amorphous-phase La2Si2O7, reaction Si-O + H2O → Si-OH + H-O of one molecule with one Si-O bond, for one 1.61 Å Si–O bond chosen for a low-energy transition state, attacked Si bonded to 4 O, leaving O bonded to 1 Si and 2 La at 115° and 144° to that bond | r²SCAN on r²SCAN+rVV10 geometries (remark: the same calculation in r2SCAN+rVV10 missed its lab check on reaction energies; a learned potential made the glass; other bonds change too; the search is unsure in glasses with a metal; the attacked bond doesn't fully break) | energy of reaction from the separated gas molecule and glass, negative when energetically favored 0.13 eV
amorphous Ta2O5 with 4.7 OH per nm², reaction O-HfCl3* + H2O → O-HfCl2(OH)* + HCl (co-reactant's ligand exchange; following O-H* + HfCl4 → O-HfCl3* + HCl; the grafted Hf is bonded to two O and one OH of the surface), 1.27 nm² cell | ωB97M-V//r²SCAN+rVV10 (remark: not checked against measurements; one patch of a glass that a learned potential made; other bonds change too) | reaction energy from separated reactants to separated products 0.35 eV | energy of reaction from isolated reactants to adsorbed products, before any product desorbs 0.08 eV | desorption energy of the gaseous product 0.27 eV
hydroxylated β-Ga2O3(010), with 5.8 terminal OH and 5.8 bridging OH per nm², reaction O-H* + Hf(NMe2)4 → O-Hf(NMe2)3* + HNMe2 (first ligand exchange), 1.37 nm² cell | rev-vdW-DF2//r²SCAN+rVV10 (remark: not checked against measurements) | energy change from the separated reactants to the separated products, at the energetically preferred site found -1.92 eV
hydrogenated amorphous silicon carbonitride (SiCN:H) with 39% H (modelled as Si36N22C28H54), reaction Si-H + H2O → Si-OH + H2 of one molecule with one Si-H bond, lowest found in a search over such bonds | r²SCAN on r²SCAN+rVV10 geometries (remark: the same calculation in r2SCAN+rVV10 missed its lab check on reaction energies; the glass is a bond-switching model) | reaction energy ΔE (from the isolated molecule and bare glass, byproduct released as gas, negative if favorable) -1.19 eV
reaction SiHN(CH3)2* → SiN(CH3)2* + H* on Si-terminated ZrSi2(021) (axes c < a < b) | optB88-vdW//rev-vdW-DF2 (remark: not checked against measurements) | energy change of the surface reaction, each species adsorbed on its own -0.59 eV
amorphous Si3N4 with 4.3×10¹⁴ cm⁻² NH2 and 4.3×10¹⁴ cm⁻² NH, reaction HfI4 → HfI3* + I*, in-plane cell area 1.16 nm² | HSE06-D3(BJ)//r²SCAN+rVV10 (remark: not checked against measurements; its edge-sharing tetrahedra may be unusually reactive; one patch of a glass that a learned potential made; the slab has a lower form) | E(adsorbed products) − E(separated reactants) -2.77 eV
bare Cu(111), reaction [C5HF6O2]* + Hf(NMe2)4 → NMe2* + [C5HF6O2]Hf(NMe2)3* (Hf(NMe2)4 = tetrakis(dimethylamido)hafnium) at a full inhibitor layer of hexafluoroacetylacetone (enol) (bound by Hhfac → C5HO2F6* + ½ H2; 2.7 per nm²), less one molecule per cell,, 1.48 nm² cell | optB88-vdW//r²SCAN+rVV10 (remark: not checked against measurements) | E(adsorbed products) − E(separated reactants) -1.34 eV
the reaction C2H5* → CH3CH* + H* on Si-terminated NiSi2(111) | rev-vdW-DF2 (remark: not checked against measurements) | energy change of the surface reaction, each species adsorbed on its own 1.03 eV
reaction SiH2OC(CH3)(CHC(CH3)(O))* → SiHOC(CH3)(CHC(CH3)(O))* + H* on Ni/Si-terminated NiSi(010) (axes b < a < c) | r²SCAN+rVV10//rev-vdW-DF2 (remark: not checked against measurements) | energy change of the surface reaction, each species adsorbed on its own 0.03 eV
amorphous TiO2 with 4.1 OH per nm², reaction MoOF4 → MoOF3* + F*, 1.46 nm² cell | ωB97M-V//r²SCAN+rVV10 (remark: not checked against measurements; one patch of a glass that a learned potential made) | E(adsorbed products) − E(separated reactants) -1.36 eV
hydroxylated m-ZrO2(-111) slab carrying 4.5 bridging OH per nm², reaction [C5H13O2Si]* + HfCl4 → Cl* + [C5H13O2Si]HfCl3* at a full inhibitor layer of trimethoxy(propyl)silane (bound by Si(nPr)(OMe)3 + H* → SiC5H13O2* + CH4O; 2.3 per nm²), in-plane cell area 1.33 nm² | r²SCAN+rVV10 (remark: not checked against measurements; in the adsorbed product the ligand only bridges to the surface; other bonds change too) | E(adsorbed products) − E(separated reactants) -0.30 eV
the reaction CHCC* → CH* + C2* on Ru(0001) | r²SCAN+rVV10//rev-vdW-DF2 (remark: not checked against measurements) | energy change of the surface reaction, each species adsorbed on its own -0.32 eV
*CH3CH2CH2CH3 → *CH3CH2CH2CH2 + *H on the Al/Sc-terminated Al3Sc(111) facet | optB88-vdW//rev-vdW-DF2 (remark: not checked against measurements) | energy change of the surface reaction, each species adsorbed on its own 0.10 eV
surface reaction CCH2CHC* + O* ⟶ CCHCHC* + OH* on the Ir(111) slab | rev-vdW-DF2 (remark: not checked against measurements) | energy change of the surface reaction, each species adsorbed on its own 0.12 eV
clean InP (110) facet, reaction N (adatom) + P (top layer) → N (top layer) + P (adatom) (an adatom's exchange into the top layer), in-plane supercell area 1.47 nm² | r²SCAN+rVV10 (remark: not checked against measurements) | net energy change on reaction, ΔE 0.36 eV
*CH3CH2C → *CH3CHC + *H on TaSi2(10-12) (Si-terminated) | rev-vdW-DF2 (remark: not checked against measurements) | energy change of the surface reaction, each species adsorbed on its own 0.06 eV
reaction AlH(hfac)* → Al(hfac)* + H* on Al-terminated θ-CuAl2(001), hfac: hexafluoroacetylacetonate | RPBE//rev-vdW-DF2 (remark: this method puts whole depositions too far uphill) | energy change of the surface reaction, each species adsorbed on its own 0.79 eV
MoSi2(10-11) surface reaction H2O* → OH* + H* (hexagonal crystal structure, Si-terminated slab) | optB88-vdW//rev-vdW-DF2 (remark: not checked against measurements) | energy change of the surface reaction, each species adsorbed on its own -1.27 eV
the reaction CCHCHCHCHO* → CCHCHCHCO* + H* on Rh(211) | RPBE//rev-vdW-DF2 (remark: not checked against measurements) | energy change of the surface reaction, each species adsorbed on its own -0.27 eV
H transfer from adsorbed H2O to adsorbed acac, giving Hacac* + OH*, on Ni(111), Hacac: acetylacetone (enol), acac: acetylacetonate | RPBE//rev-vdW-DF2 (remark: not checked against measurements) | energy change of the surface reaction, each species adsorbed on its own 0.11 eV
reaction Ti(N(CH3)2)3(Cp)* → Ti(cyclo[CCHCHCHCH])(N(CH3)2)3* + H* on Si-terminated TiSi(210) (axes b < c < a) | r²SCAN+rVV10//rev-vdW-DF2 (remark: this method puts whole depositions too far uphill) | energy change of the surface reaction, each species adsorbed on its own -1.10 eV
dissociation of adsorbed SiH3F into adsorbed SiH2F and H on Si/Ti-terminated C54 TiSi2(131) (a < b < c setting) | optB88-vdW//rev-vdW-DF2 (remark: not checked against measurements) | energy change of the surface reaction, each species adsorbed on its own -0.46 eV
the reaction CHNH* → CH* + NH* on Pt(111) | rev-vdW-DF2 (remark: not checked against measurements) | energy change of the surface reaction, each species adsorbed on its own -0.34 eV
a-WO3 surface (4.1 OH nm⁻²) representing the native oxide of tungsten, reaction RuO4 → RuO4 (which only trades O with the surface, and is left with no bond to it), in-plane cell area 1.46 nm² | rev-vdW-DF2//r²SCAN+rVV10 (remark: not checked against measurements; a product has no bond to the surface, and might desorb; one patch of a glass that a learned potential made) | E(adsorbed products) − E(separated reactants) -0.38 eV
transfer of one chlorine atom from adsorbed Mo(NH3)Cl to the Mo/N-terminated β-Mo2N(001) surface to leave adsorbed Mo(NH3) | optB88-vdW//rev-vdW-DF2 (remark: this method puts whole depositions too far uphill) | energy change of the surface reaction, each species adsorbed on its own 0.21 eV
Mo(CH3C(CH2)(CH3)N)((CH3)3CN)* → Mo((CH3)3CN)* + CH3C(CH2)(CH3)N* on the Mo(321) surface | RPBE//rev-vdW-DF2 (remark: this method puts whole depositions too far uphill) | energy change of the surface reaction, each species adsorbed on its own 0.30 eV
Ge(100)-2×1:H, with a single H on every dimer atom, reaction Ge-H* + GeCl4 → Ge-GeCl3* + HCl, in-plane cell area 1.28 nm² | optB88-vdW//r²SCAN+rVV10 (remark: not checked against measurements) | reaction energy from the separated reactants to the separated products -0.66 eV
a-HfO2 with an OH site density of 6.7 sites/nm², reaction O-H* + Hf(NMe2)4 → O-Hf(NMe2)3* + HNMe2 (Hf(NMe2)4 = tetrakis(dimethylamido)hafnium) at a full inhibitor layer of butylphosphonic acid (bound by BuPO3H2 + OH* → PC4H10O3* + H2O; 3.3 per nm²), in-plane cell area 1.19 nm² | rev-vdW-DF2//r²SCAN+rVV10 (remark: not checked against measurements; one patch of a glass that a learned potential made) | E(adsorbed products) − E(separated reactants) 1.62 eV | reaction energy from the separated reactants to the separated products 0.36 eV
H-passivated Si(001)-(2×1), reaction SiHSiH3(g) + H* → SiH2(SiH3)* (insertion in a surface bond) at a surface Ge atom next to Ge, in-plane supercell area 2.36 nm² | rev-vdW-DF2//r²SCAN+rVV10 (remark: not checked against measurements; a structure isn't fully relaxed) | product energy referenced to the separated reactants -2.91 eV
splitting of surface-bound NO into adsorbed nitrogen and oxygen atoms on W(110) | optB88-vdW//rev-vdW-DF2 (remark: not checked against measurements) | energy change of the surface reaction, each species adsorbed on its own -3.41 eV
a-SiO2 with an OH site density of 4.1 sites/nm², reaction [C2H3O2]* + Ru(acac)3 → acac* + [C2H3O2]Ru(acac)2 (Ru(acac)3 = tris(acetylacetonato)ruthenium) at a full inhibitor layer of acetic acid (bound by AcOH + OH* → C2H3O2* + H2O; 3.4 per nm²), in-plane cell area 1.45 nm² | rev-vdW-DF2//r²SCAN+rVV10 (remark: not checked against measurements; one patch of a glass that a learned potential made; the slab has a lower form) | E(adsorbed products) − E(separated reactants) 1.04 eV | reaction energy from the separated reactants to the separated products 0.69 eV
*CH3CCHC(CH3)O → *CH3CCHC(CH2)O + *H on the Co/Si-terminated CoSi(100) facet | optB88-vdW//rev-vdW-DF2 (remark: not checked against measurements) | energy change of the surface reaction, each species adsorbed on its own 0.17 eV